Computed values

Formula & System & Functional & Remark & Nb 3d5/2 XPS binding energy referred to the vacuum level of the surface before adsorption and calibrated to a single measured peak [eV] \\
\hline
p(2×2) asymmetric-dimer reconstruction of clean Si(100) & Nb atom (in Cl2Nb; bonded to 2 Cl, and to 3 Si of the surface) of reacted NbCl5 (split into Cl2Nb (on Si) and 3 × Cl (on Si)), coverage 0.85 per nm² & PBEsol ΔSCF on r2SCAN+rVV10 geometries & its lab check passed, but had no case like this; its calibration, in a metal, may not carry over; other products may be lower; less sure, as electrons probably drifted into a level that the hole pulls down; less sure for a transition metal in a compound & 209.23 \\